{"formula": "transition state in the aqueous cleavage of the Zr-N bond of ZrF3-NH2 (a cluster model of the oxidised surface of a nitride of Zr) by water", "case": "3 further explicit waters, in pure water, hydrolysis; at this point: Zr-N breaks", "xc": "ωB97M-V/SMD//B3LYP-D4", "Zr–N(leaving group) Wiberg bond index": 0.11, "net atomic charge of the zirconium centre from intrinsic atomic orbitals [e]": 1.82, "charge of the departing N atom in the intrinsic atomic orbital basis [e]": -0.84}
{"formula": "bare Ti(0001) surface", "case": "O atom (in C5HF4O2; bonded to C, and to 3 Ti of the surface; one of 2 alike) of reacted hexafluoroacetylacetone (enol) (split into C5HF4O2 (on Ti), 2 × F (on Ti) and H (on Ti)), surface coverage 0.84 nm⁻²", "xc": "RPBE ΔSCF on r2SCAN+rVV10 geometries", "remark": "its lab check passed, but had no case like this; other products may be lower", "O 1s binding energy (referenced to the Fermi level, calibrated to one measured line) [eV]": 532.61}
{"formula": "amorphous In-Zn oxide (In:Zn = 1:2)", "case": "O atom (bonded to 1 In and 3 Zn; 2.62 Å from the defect) at an O vacancy holding one H (charge +1; as H on metal; the missing O was bonded to 4 Zn; nearest metals Zn at 1.8 Å, Zn at 1.8 Å, Zn at 2.0 Å, Zn at 2.4 Å and Zn at 3.1 Å)", "xc": "LAK on r2SCAN geometries", "remark": "such values missed their lab check; a learned potential made the glass", "oxygen-17 quadrupolar coupling C_Q [MHz]": -3.11}
{"formula": "Al3Sc (scandium trialuminide)", "sg": "Pm-3m", "case": "V_Sc–Br complex", "xc": "RPBE on rescaled r2SCAN geometries", "remark": "not checked against measurements", "log₁₀(N_vac/N_host) for a trapped Br fraction of 0.5 at T = 100 °C": -31.9, "log₁₀(N_vac/N_host) for a trapped Br fraction of 0.5 at T = 400 °C": -17.5, "log₁₀(N_vac/N_host) for a trapped Br fraction of 0.5 at T = 800 °C": -10.9}
{"formula": "amorphous In-Ga-Zn oxide (In:Ga:Zn = 1:2:1)", "case": "Zn atom (neighbours O at 1.98, 2.01, 2.10 and 2.38 Å; H at 1.78 Å; nearest metal Ga at 3.11 Å; 1.78 Å from the defect) at an O vacancy with one H 2.3 Å away (charge -1; as H on metal; the missing O was bonded to 1 In, 2 Ga and 1 Zn; the metals nearest to the vacant site are Ga at 1.6 Å, In at 1.7 Å, Ga at 2.5 Å, Zn at 2.6 Å and In at 3.7 Å)", "xc": "LAK ΔSCF on r2SCAN geometries", "remark": "not checked against measurements; a learned potential made the glass; metals trap two of the electrons, and in HSE06 such forms are almost never as stable as charge +1; without the cell's charged background, about 0.2 eV higher per unit of positive charge", "zinc 2p core-level binding energy minus its mean value in the film without defects [eV]": 0.24}
{"formula": "free-standing (100) slab of antipolar orthorhombic (Pbca) ZrO2 with 6 cation layers", "case": "clean surfaces, biaxial strain ε = -3%, indices of the 10.1 × 5.3 × 5.1 Å bulk cell", "xc": "r2SCAN+rVV10", "remark": "not checked against measurements; it may have no barrier to the lower form; only metastable", "surface energy per unit area (mean of both faces, relative to the equally strained crystal) [J/m^2]": 2.2, "energy with respect to strain-free monoclinic bulk (P21/c) [meV per cation]": 667.8, "ΔE above the lowest-energy configuration found for the same film [meV per cation]": 143, "magnitude of the vacuum-level offset between the two faces [eV]": 0.03}
{"formula": "dissociation of adsorbed Al(C2H5)3 into adsorbed Al(C2H5)2 and C2H5 on the Al-terminated Al3Ta(110) surface precovered with 17.2 aluminum atoms per nm²", "case": "lateral cell area: 1.4 nm²", "xc": "RPBE//rev-vdW-DF2", "remark": "the surface itself rearranges", "transition-state energy referenced to the vapour-phase reactant [eV]": 0.43}
{"formula": "diamond cubic elemental silicon", "sg": "Fd-3m", "case": "Ni interstitial defect complexed with S at a substitutional site (Ni_i–S_Si), charge +1, spin 1/2, about C1 symmetry, nucleus: Si with 4 Si at 2.34 to 2.35 Å, 5.23 Å from the atom with the most spin", "xc": "PBEsol on HSE06 geometries", "Voronoi atomic spin population ρ [electrons]": 0.013}
{"formula": "amorphous In-Ga oxide (In:Ga = 2:1)", "case": "O atom (bonded to 2 In and 1 Ga; 3.84 Å from the defect) at an O vacancy (charge 0; the missing O was bonded to 2 In and 1 Ga; nearest metals In at 1.7 Å, In at 1.9 Å, Ga at 2.0 Å, In at 3.6 Å and In at 3.8 Å)", "xc": "HSE06 on r2SCAN geometries", "remark": "such values missed their lab check; a learned potential made the glass", "oxygen-17 quadrupolar coupling C_Q [MHz]": 4.84}
{"formula": "4H-carborundum", "case": "F interstitial defect complexed with a Cl atom occupying a C lattice site (F_i–Cl_C), 4H polytype, charge -1, spin 1/2, on the hexagonal site of C, about C1 symmetry, nucleus: Si with 4 C at 1.88 to 1.90 Å and 1 Si at 2.64 Å, 2.64 Å from the atom with the most spin", "xc": "HSE", "Voronoi atomic spin population ρ [electrons]": 0.056, "Np↑ − Np↓ in the atom's PAW sphere [electrons]": 0.002, "d-orbital spin population in the atom's PAW sphere [electrons]": 0.015}
{"formula": "In-Ga-O in the amorphous phase (In:Ga at. ratio 1:5)", "case": "O atom (bonded to 1 In and 2 Ga; 3.77 Å from the defect) at interstitial H (charge -1; as a hydroxyl; nearest metals Ga at 2.4 Å, Ga at 2.7 Å, In at 2.7 Å, Ga at 2.8 Å and In at 3.2 Å)", "xc": "r²SCAN", "remark": "such values missed their lab check; a learned potential made the glass; it may ionize in a larger cell; metals trap two of the electrons, and in HSE06 such forms are almost never as stable as charge +1", "oxygen-17 quadrupolar coupling C_Q [MHz]": 3.86, "η (EFG)": 0.31}
{"formula": "Langmuir–Hinshelwood step N2H4* + Cl* → NH2NH* + HCl* on the (111) surface of Ir precovered with 7.8 Cl per nm²", "case": "lateral cell area: 1.03 nm²", "xc": "RPBE//rev-vdW-DF2", "remark": "the barrier may be too high, as the path starts above the reactants' lowest state; the layer rearranges into a higher form than its reference, and a lower one may exist; the search may have missed a lower arrangement of the layer", "ETS − E(separately adsorbed products) [eV]": 0.45}
{"formula": "reaction Mo(PhMe)2* → Mo(PhMe)* + PhMe* on Mo(110) precovered with 9.1 H per nm²", "case": "lateral cell area: 1.75 nm²", "xc": "harmonic transition-state theory on RPBE//rev-vdW-DF2", "remark": "the path may rise further; any barrier to entering the layer is left out; only an estimate, as no saddle converged; may be too fast, as any rise to the separated fragments isn't counted", "log10 of the reactive uptake coefficient at 300 °C, excluding site blocking by the layer": -15.0}
{"formula": "hydrogen transfer to the surface (Si2H6* → SiH3SiH2* + H*) on Si-terminated TaSi2(10-12) with an initial Si adatom density of 11.8 nm⁻²", "case": "lateral cell area: 1.53 nm²", "xc": "harmonic transition-state theory on r2SCAN+rVV10//rev-vdW-DF2", "remark": "the same calculation in rev-vdW-DF2 missed its lab check on clean surfaces' barriers", "log10(k1/s⁻¹), forward step, T = 200 °C": 6.4, "log10(k1/s⁻¹), forward step, T = 300 °C": 7.4, "log10(k1/s⁻¹), forward step, T = 400 °C": 8.1, "log10(k_rev/s⁻¹) at 300 °C, per site at unit coverages": -4.8, "log10 of the reactive sticking probability at 300 °C": -4.3}
{"formula": "the reaction SiBrI2* → SiBrI* + I* on Sc/Si-terminated ScSi(010) (axes c < a < b)", "xc": "RPBE//rev-vdW-DF2", "remark": "further bonds break past the saddle", "activation energy from the adsorbed reactant [eV]": 0.06}
{"formula": "one-electron reduction of aqueous [WO2F2(H2O)2] to [WOF2(OH)2]⁻ and H2O", "xc": "ωB97M-V/SMD//B3LYP-D4 with 12 explicit outer waters", "remark": "the method's mean absolute error on like measurements is 0.19 V", "standard half-cell reduction potential versus SHE [V]": -0.66}
{"formula": "CH3CH2CH3 adsorbed on Co/Si-terminated CoSi2(110)", "xc": "r2SCAN+rVV10//rev-vdW-DF2", "remark": "the same calculation in rev-vdW-DF2 missed its lab check on binding energies", "ΔG_ads (harmonic approximation, 200 °C, 10 Pa) [eV]": 0.66, "ΔG_ads (harmonic approximation, 300 °C, 10 Pa) [eV]": 0.88, "ΔG_ads (harmonic approximation, 400 °C, 10 Pa) [eV]": 1.09}
{"formula": "gas-phase silylation Ni(tmeda)Cl2 + SiHCl3 → Ni(SiCl3)(tmeda)Cl + HCl", "case": "tmeda: tetramethylethylenediamine", "xc": "r2SCAN-D4//ωB97X-D3(BJ)", "remark": "not checked against measurements; a ground state's spin is unsure", "heat of reaction ΔH at 298 K [kJ mol⁻¹]": 82.9}
{"formula": "HI* decomposition into H* + I* on aluminum/iridium-terminated IrAl(110) with 4.9 I per nm² already adsorbed", "case": "lateral cell area: 1.02 nm²", "xc": "harmonic transition-state theory on optB88-vdW//rev-vdW-DF2", "remark": "the same calculation in rev-vdW-DF2 missed its lab check on clean surfaces' barriers", "log10(k1/s⁻¹), forward step, T = 200 °C": 11.6, "log10(k1/s⁻¹), forward step, T = 300 °C": 11.9, "log10(k1/s⁻¹), forward step, T = 400 °C": 12.0, "log10(k_rev/s⁻¹) at 300 °C, per site at unit coverages": 3.0}
{"formula": "encounter complex in the gas-phase protolytic reaction of ReCl5 with HCOOH yielding Re(HCOO)Cl4 and HCl", "case": "S = 1", "xc": "r2SCAN-D4//ωB97X-D3(BJ) (ωB97X-V for some structures)", "remark": "not checked against measurements; strong spin-orbit coupling is left out", "relative enthalpy at 298 K (vs. separated reactants) [kJ mol⁻¹]": -79.7}
{"formula": "a layer of atomic O on the W(110) surface", "case": "10.5 O atoms/nm²", "xc": "rev-vdW-DF2", "remark": "this method missed its lab check on pure metals", "mean adsorption energy per O atom, O taken from gaseous H2O minus H2, negative if exothermic [eV]": -1.77}
{"formula": "ordered GeSe0.25S0.75", "sg": "P-1", "case": "Sc atom occupying a Ge lattice site (ScGe), ordered alloy, Wyckoff site 2i with 3 S neighbors at an average distance of 2.44 Å, chemical potentials of the pure elements", "xc": "r2SCAN+rVV10 with HSE06 band edges", "remark": "not checked against measurements", "midgap formation energy [eV]": -2.98, "stable charge state q at midgap EF [e]": 1}
{"formula": "hydroxylated MgO(111), bridging OH density 13.1/nm²", "case": "band of the antisymmetric Mg-O stretch of O bonded to Hf and three Mg (one mode per cell) at the reacting site after the step O-H* + Hf(NMe2)4 → O-Hf(NMe2)3* + HNMe2, A_cell = 0.9 nm²", "xc": "rev-vdW-DF2", "remark": "not checked against measurements; the product may have lower forms; less sure, as it couples to atoms that were held", "out-of-plane IR intensity per cell [km/mol]": 10}
{"formula": "Ga-Zn-O in the amorphous phase (Ga:Zn at. ratio 1:5)", "case": "O atom (bonded to 4 Zn; 3.57 Å from the defect) at an O vacancy holding one H (charge +1; as H on metal; the missing O was bonded to 1 Ga and 3 Zn; nearest metals Ga at 1.8 Å, Zn at 2.0 Å, Zn at 2.5 Å, Zn at 2.7 Å and Ga at 3.2 Å)", "xc": "r²SCAN", "remark": "such values missed their lab check; a learned potential made the glass", "oxygen-17 quadrupolar coupling C_Q [MHz]": 2.27, "η (EFG)": 0.24}